Calculated properties

Formula; Symmetry; Theory; Energy above the ground-state hull [meV per atom]; Cohesive energy [eV atom⁻¹]; Crystallographic density D_x [g/cm³]; Formation enthalpy with spin-orbit coupling [eV atom⁻¹]
ordered RbI0.25Br0.75; No. 139; r2SCAN+rVV10; 14; 3.05; 3.46; -1.897